Calculated properties

Q: What does r2SCAN+rVV10 give for Pb₃S in P4/nmm, no. 129?
A: The energy of formation is -0.3 eV/atom.

Q: What does r2SCAN+rVV10 give for ordered SrAuSb₀.₅As₀.₅ in Pmmn, no. 59?
A: The energy of formation is -1.0 eV/atom.

Q: What does r2SCAN give for GaIrMn₂ in I4̄m2, no. 119?
A: The energy of formation is -0.5 eV/atom.

Q: What does revTPSS give for Hf₃GeC₂ in P6₃/mmc, no. 194?
A: The energy of formation is -1.0 eV/atom.

Q: What does HSE06 give for Al₄AcLa₃O₁₂ in I4/mmm, no. 139?
A: The energy of formation is -3.4 eV/atom.

Q: What does r2SCAN give for Y3Ni6N in Pmn21?
A: The energy of formation is -0.6 eV/atom.

Task: estimate the r2SCAN result for VO in P6₃/mmc, no. 194.
Answer: energy of formation -2.2 eV/atom
Measurements on VO (Fm-3m) find a formation enthalpy of -420 kJ/mol (298 K).

Task: estimate the r2SCAN+rVV10 result for MgCaO₂ in R3̄m, no. 166.
Answer: energy of formation -3.1 eV/atom